Calculated properties

Within rSCAN, Ba3SrGe2O6 (space group P-3m1) (+1% biaxial strain in the (10-10) plane) (remark: doubtful) is found to have an electron effective mass of 0.96 electron masses.